Calculated properties

crystal; space group; case; method; remark; result
monoclinic HfO2; P21/c; Ba on Hf's site next to Ta on Hf's site, net spin 1 μB at charge -2 and 2 μB at charge -3; DD-r2SCAN + one-dimensional multiphonon theory with HSE06 coupling; "the spin is unsure; the pair isn't bound at some charges; such values missed their lab check badly, and real capture can be far faster"; σn (direct multiphonon, 300 K, q = -2) 3.9e-19 cm²
reaction Pt(CH2CHCH2)2(g) + 2 CH3CH2I(g) + H2(g) → Pt(s) + 5 C2H4(g) + 2 HI(g); -; -; rev-vdW-DF2; this method missed its lab check, putting depositions too far uphill; "ΔE_rxn (electronic) 1.72 eV; reaction free energy ΔG(T = 200 °C, pi = 1 bar for each gas) -0.79 eV; reaction free energy ΔG(T = 300 °C, pi = 1 bar for each gas) -1.26 eV; reaction free energy ΔG(T = 400 °C, pi = 1 bar for each gas) -1.72 eV"
wurtzite ZnO with 8.33% Be on the cation sublattice; -; biaxially strained (+2%) (0001) film, single Zn44Be4O48 SQS, coherent polarization reversal through the layered hexagonal phase; DFT-LDA; "the same calculation in r2SCAN+rVV10 missed its lab check; real films switch at far lower fields"; "ideal coercive field from the steepest point of the switching energy profile, forward 23.8 MV/cm; ideal coercive field from the steepest point of the switching energy profile, backward 23.8 MV/cm"
the reaction AlCl3I* → AlCl2I* + Cl* on Al/Cu-terminated θ-CuAl2(101); -; -; rev-vdW-DF2; this method missed its lab check; activation energy from the adsorbed reactant 0.01 eV
the reaction Hf(CH3O)(MeCp)2(CH3)(NH2)* → Hf(CH3O)(MeCp)2(NH2)* + CH3* on Hf/N-terminated HfN(100); -; -; optB88-vdW//rev-vdW-DF2; this method puts whole depositions too far uphill; reaction energy for separately adsorbed reactants and products -1.15 eV
initially clean buckled-dimer Si(100)-p(2×2) with 13.5 F atoms added per nm²; -; one impact of a neutral 25 eV H atom, incidence ⊥ surface, F 0.72 Å off the incident axis at height 1.0 Å, Si 1.81 Å off it at depth 0.2 Å, slab T = 0 K, depth from the top host atom (+ below, − above); r2SCAN molecular dynamics; one trajectory, not a mean; kinetic energy carried by the projectile 44.7 fs into the trajectory 20.89 eV
α-cristobalite SiO2(101) slab bearing 4.9 single silanols (≡Si-OH) per square nanometer of surface; -; band of the Si-O stretch of O bonded to Ir and Si (one mode per cell) at the reacting site after the step O-H* + Ir(MeCp)(chd) → O-Ir(chd)* + MeCpH (chd = 1,3-cyclohexadiene), 1.6 nm² supercell; GGA-PBEsol; "such values missed their lab check in r2SCAN+rVV10; the product may have lower forms"; band position (harmonic approximation) 934 cm⁻¹
monoclinic ZrO2; -; Ca incorporated on the Zr sublattice complexed with Cl incorporated on the O sublattice, charge -2, spin 1/2, on the O site with 3 Zr at a mean 2.09 Å, about C1 symmetry, nucleus: Ca with 6 O at 2.21 to 2.45 Å and 1 Cl at 2.66 Å, part of the defect, 3.63 Å from the atom with the most spin; PBEsol on HSE06 geometries; the isotropic part lacks core polarization; "⁴³Ca Fermi-contact hyperfine constant 0.16 MHz; anisotropic ⁴³Ca hyperfine constant b (A∥ = a + 2b) 0.05 MHz"
amorphous oxide with a metal composition of In:Ga:Zn = 1:3:6; -; "O atom (neighbours Ga at 1.90 Å (which has 4 O), Zn at 2.02 Å (4 O), In at 2.10 Å (5 O), Zn at 2.41 Å (5 O); 2.47 Å from the defect) at an O vacancy (charge 0; the missing O was bonded to 1 In, 1 Ga and 2 Zn; nearest metals Zn at 1.6 Å, Zn at 1.7 Å, In at 2.2 Å, Ga at 2.4 Å and Zn at 2.8 Å)"; LAK on r2SCAN geometries; "such values missed their lab check; a learned potential made the glass"; "C_Q (e²qQ/h) of ¹⁷O 4.37 MHz; quadrupolar asymmetry 0.42"
zinc oxide ZnO; -; Ag incorporated on the Zn sublattice complexed with Li incorporated on the Zn sublattice, charge -1, spin 1/2, about Cs symmetry, nucleus: Ag with 4 O at 2.02 to 2.31 Å, part of the defect and with the most spin; HSE; "transition-metal guests' couplings missed their lab check; the orbital term is left out, and may be large"; "isotropic component of the silver-107 hyperfine tensor -13.7 MHz; ¹⁰⁷Ag dipolar hyperfine coupling T (A∥ = a_iso + 2T) -29.5 MHz"
reaction Ir(Me-amd)(CO)2* → Ir(CO)2* + Me-amd* on Ir(111) precovered with 15.5 Zn per nm²; -; 1.61 nm² cell, Me-amd: N,N'-dimethylacetamidinate; harmonic transition-state theory on RPBE//rev-vdW-DF2; "DFT didn't follow the whole path; may be too fast, as any rise to the separated fragments isn't counted; the reactant is unbound in this method, so this means little"; "log10 of the rate constant of the forward reaction in s⁻¹ at 200 °C 8.4; log10 of the rate constant of the forward reaction in s⁻¹ at 300 °C 9.2; log10 of the rate constant of the forward reaction in s⁻¹ at 400 °C 9.7"
gallium nitride GaN; -; Mn incorporated on the Ga sublattice complexed with a Be interstitial defect, charge +1, spin 5/2, about Cs symmetry, nucleus: Ga with 4 N at 1.88 to 2.03 Å and 1 Be at 2.27 Å, 3.6 Å from the atom with the most spin, mean of 2 alike; PBEsol on HSE06 geometries; -; "⁶⁹Ga quadrupolar coupling constant CQ 36.8 MHz; integrated spin magnetization in the atom's Voronoi volume 0.010 electrons"
amorphous Ga-Zn oxide (Ga:Zn = 1:1); -; "Ga atom (bonded to 5 O; to 4 O without the defect; 2.68 Å from the defect) at an O vacancy (charge +2; the missing O was bonded to 1 Ga and 2 Zn; nearest metals Zn at 1.9 Å, Ga at 2.4 Å, Zn at 2.4 Å, Ga at 2.7 Å and Zn at 2.8 Å)"; r²SCAN; "such values missed their lab check; a learned potential made the glass"; "gallium-71 quadrupolar coupling C_Q -13.5 MHz; quadrupolar asymmetry 0.66"
PtF6 adsorbed on Si-terminated PtSi(011) (b < a < c) precovered with 5.1 F nm⁻²; -; 1.58 nm² surface supercell; RPBE//rev-vdW-DF2; "the same calculation in rev-vdW-DF2 missed its lab check on clean surfaces; the surface itself rearranges; an adsorbed state may be short-lived"; adsorption energy ΔE_ads (exothermic negative) -2.67 eV
iron adatom on free-standing monolayer hexagonal BN; -; -; rev-vdW-DF2; -; stable defect charge q (EF = midgap) 0.00 e
the reaction cyclo[CH(SiH)CHCHCHCH]* → (Cp)* + SiH* on Si-terminated HfSi(210) (axes b < c < a); -; -; rev-vdW-DF2; not checked against measurements; reaction energy for separately adsorbed reactants and products -0.45 eV